Formula & Space group & Method & Softest optical mode frequency at q = 0 (negative if unstable) [1/cm] \\
\hline
Gd3Pb7 & Cmmm & r2SCAN & 26.25 \\